## HfNbC2 (hafnium niobium carbide) (space group R-3m), (10-11) face, terminated by C over Nb
r²SCAN results
electron work function: 5.38 eV

## SiS2 (space group P21/c), F on S's site, site 4e at 0.25 0.14 0.49
r²SCAN+rVV10 with HSE06 band edges results
no. of unpaired e⁻ (charge +1): 0.00
no. of unpaired e⁻ (charge 0): 1
no. of unpaired e⁻ (charge -1): 0.00